{"compound": "P-doped (20-21)[1-210] symmetric tilt GB in hcp Ru", "system": "substitutional at a Ru site 2.2 Å from the GB plane, one solute per 0.72 nm²", "method": "r²SCAN", "remark": "this method missed its lab check", "segregation energy from a substitutional site in bulk Ru (negative if bound) [eV]": -0.31}